Simulation summary

1. Sr2ZnSbO6 (I4/m, No. 87): r2SCAN meta-GGA relative change in magnetic moment per unit volumetric strain, (dM/M)/(dV/V) 0.20, incompressibility K 124 GPa
2. CuNiMnS4 (Imma, No. 74): r2SCAN meta-GGA relative change in magnetic moment per unit volumetric strain, (dM/M)/(dV/V) 1.33, incompressibility K 95.7 GPa